Task: estimate the DFT (r2SCAN) result for an O vacancy near the interface of SiO2 on Si0.75Ge0.25(110) strained to Si (5.5 Å into the amorphous SiO2 from interface 2, at a site bonded to 2 Si) (remark: one site in one model; one charge is only metastable; the same calculation in HSE06 missed its lab check).
Answer: transition level above valence band of Si0.75Ge0.25 (+1/0) -2.00 eV